Computed values

1. B3Pd7 (P63mc, hexagonal): r2SCAN meta-GGA Bader volume averaged over Pd sites 14.7 Å3, Bader volume averaged over B sites 6.9 Å3
2. As4Fe2Hf3Pd2 (Pm, monoclinic): r2SCAN meta-GGA Bader volume averaged over Hf sites 13.8 Å3, Bader volume averaged over Fe sites 12.6 Å3, Bader volume averaged over Pd sites 18.5 Å3, Bader volume averaged over As sites 21.6 Å3
3. C2PSnZr4 (P-6m2, hexagonal): r2SCAN meta-GGA Bader volume averaged over Zr sites 13.4 Å3, Bader volume averaged over Sn sites 29.6 Å3, Bader volume averaged over C sites 15.4 Å3, Bader volume averaged over P sites 21.9 Å3
4. F9FrZn3 (P6/mmm, hexagonal): r2SCAN meta-GGA Bader volume averaged over Fr sites 35.9 Å3, Bader volume averaged over Zn sites 7.5 Å3, Bader volume averaged over F sites 14.0 Å3
5. AgBr5CaIn2 (Cmc21, orthorhombic): r2SCAN+rVV10 Bader volume averaged over Ag sites 22.6 Å3, Bader volume averaged over Ca sites 13.8 Å3, Bader volume averaged over In sites 30.0 Å3, Bader volume averaged over Br sites 35.9 Å3
6. Au2InMg8 (Imm2, orthorhombic): r2SCAN meta-GGA Bader volume averaged over Mg sites 8.1 Å3, Bader volume averaged over Au sites 53.7 Å3, Bader volume averaged over In sites 53.8 Å3
7. BaCu2In (P63/mmc, hexagonal): r2SCAN meta-GGA Bader volume averaged over Ba sites 31.4 Å3, Bader volume averaged over Cu sites 20.2 Å3, Bader volume averaged over In sites 28.7 Å3
8. Na3Fe(NH3)(CN)5·7H2O (P-1, triclinic): r2SCAN+rVV10 Bader volume averaged over Na sites 8.6 Å3, Bader volume averaged over Fe sites 7.9 Å3, Bader volume averaged over C sites 10.1 Å3, Bader volume averaged over O sites 19.7 Å3, Bader volume averaged over N sites 18.6 Å3, Bader volume averaged over H sites 2.3 Å3
9. Ge2Ru2Y (I4/mmm, tetragonal): r2SCAN meta-GGA Bader volume averaged over Y sites 15.5 Å3, Bader volume averaged over Ru sites 19.3 Å3, Bader volume averaged over Ge sites 17.0 Å3
10. AgBi3O6 (P2/m, monoclinic): r2SCAN meta-GGA Bader volume averaged over Ag sites 17.3 Å3, Bader volume averaged over Bi sites 18.2 Å3, Bader volume averaged over O sites 13.5 Å3
11. Cu6Zn2Ge (P-1): r2SCAN meta-GGA Bader volume averaged over Cu sites 12.0 Å3, Bader volume averaged over Zn sites 11.9 Å3, Bader volume averaged over Ge sites 15.1 Å3
12. CoRhTa (P63/mmc, hexagonal): r2SCAN meta-GGA Bader volume averaged over Ta sites 12.7 Å3, Bader volume averaged over Co sites 12.3 Å3, Bader volume averaged over Rh sites 16.3 Å3
13. Cu3In2O16P4 (P21/c, monoclinic): r2SCAN+U Bader volume averaged over Cu sites 10.0 Å3, Bader volume averaged over In sites 11.4 Å3, Bader volume averaged over P sites 2.8 Å3, Bader volume averaged over O sites 14.4 Å3
14. HfLa2O5 (Pnma, orthorhombic): r2SCAN meta-GGA Bader volume averaged over La sites 18.9 Å3, Bader volume averaged over Hf sites 10.5 Å3, Bader volume averaged over O sites 15.2 Å3
15. C4H2N2O4 (P212121, orthorhombic): r2SCAN+rVV10 Bader volume averaged over C sites 4.9 Å3, Bader volume averaged over H sites 2.7 Å3, Bader volume averaged over O sites 15.9 Å3, Bader volume averaged over N sites 12.8 Å3
16. AuCu3Ga4Y2 (P-4m2, tetragonal): r2SCAN meta-GGA Bader volume averaged over Y sites 16.0 Å3, Bader volume averaged over Cu sites 16.5 Å3, Bader volume averaged over Au sites 23.7 Å3, Bader volume averaged over Ga sites 17.2 Å3
17. La2ZrPt3Ge4 (P-4m2): r2SCAN meta-GGA Bader volume averaged over La sites 21.6 Å3, Bader volume averaged over Zr sites 15.4 Å3, Bader volume averaged over Pt sites 24.3 Å3, Bader volume averaged over Ge sites 18.1 Å3
18. Ag2Al7Ba3 (R-3m, rhombohedral): r2SCAN meta-GGA Bader volume averaged over Ba sites 26.2 Å3, Bader volume averaged over Ag sites 25.4 Å3, Bader volume averaged over Al sites 22.1 Å3
19. CaF6MgNa2 (P21/c, monoclinic): r2SCAN meta-GGA Bader volume averaged over Na sites 8.4 Å3, Bader volume averaged over Ca sites 11.4 Å3, Bader volume averaged over Mg sites 4.4 Å3, Bader volume averaged over F sites 15.6 Å3
20. FeMgO6Si2 (C2/c, monoclinic): r2SCAN+U Bader volume averaged over Mg sites 5.0 Å3, Bader volume averaged over Fe sites 9.4 Å3, Bader volume averaged over Si sites 2.8 Å3, Bader volume averaged over O sites 15.2 Å3
21. Ag2Br6RhTl (R-3, rhombohedral): r2SCAN+rVV10 Bader volume averaged over Tl sites 31.2 Å3, Bader volume averaged over Ag sites 19.4 Å3, Bader volume averaged over Rh sites 14.5 Å3, Bader volume averaged over Br sites 32.7 Å3
22. BaCaGe3 (Cmcm, orthorhombic): r2SCAN meta-GGA Bader volume averaged over Ba sites 27.9 Å3, Bader volume averaged over Ca sites 15.5 Å3, Bader volume averaged over Ge sites 31.1 Å3
23. chalcopyrite CuGaSe2 (I-42d): r2SCAN meta-GGA Bader volume averaged over Cu sites 15.2 Å3, Bader volume averaged over Ga sites 14.8 Å3, Bader volume averaged over Se sites 28.6 Å3
24. Ag4CaF6 (P1, triclinic): r2SCAN meta-GGA Bader volume averaged over Ag sites 17.5 Å3, Bader volume averaged over Ca sites 11.5 Å3, Bader volume averaged over F sites 12.7 Å3
25. B3O9RbZn4 (P2/c, monoclinic): r2SCAN meta-GGA Bader volume averaged over Rb sites 26.5 Å3, Bader volume averaged over Zn sites 10.7 Å3, Bader volume averaged over B sites 1.6 Å3, Bader volume averaged over O sites 15.9 Å3
26. AsBaCuSe3 (P21/m, monoclinic): r2SCAN+rVV10 Bader volume averaged over Ba sites 27.0 Å3, Bader volume averaged over Cu sites 13.5 Å3, Bader volume averaged over As sites 17.2 Å3, Bader volume averaged over Se sites 30.4 Å3
27. MoNb2S4Se2 (Cm, monoclinic): r2SCAN+rVV10 Bader volume averaged over Nb sites 12.6 Å3, Bader volume averaged over Mo sites 13.9 Å3, Bader volume averaged over Se sites 23.9 Å3, Bader volume averaged over S sites 23.3 Å3
28. Ac3O8PuRb3 (R-3m, rhombohedral): r2SCAN+U Bader volume averaged over Rb sites 26.9 Å3, Bader volume averaged over Ac sites 23.6 Å3, Bader volume averaged over Pu sites 17.1 Å3, Bader volume averaged over O sites 18.2 Å3
29. Ce4F19Li6 (I23, cubic): r2SCAN+U Bader volume averaged over Li sites 2.9 Å3, Bader volume averaged over Ce sites 15.5 Å3, Bader volume averaged over F sites 12.7 Å3
30. BiF12Na6 (P-1, triclinic): r2SCAN meta-GGA Bader volume averaged over Na sites 8.4 Å3, Bader volume averaged over Bi sites 11.7 Å3, Bader volume averaged over F sites 16.5 Å3
31. GeSe5Sr2Y (Cmc21, orthorhombic): r2SCAN+rVV10 Bader volume averaged over Sr sites 19.7 Å3, Bader volume averaged over Y sites 15.5 Å3, Bader volume averaged over Ge sites 16.8 Å3, Bader volume averaged over Se sites 34.6 Å3
32. Mg2Pt5Sn (Pbam, orthorhombic): r2SCAN meta-GGA Bader volume averaged over Mg sites 5.0 Å3, Bader volume averaged over Pt sites 20.2 Å3, Bader volume averaged over Sn sites 15.3 Å3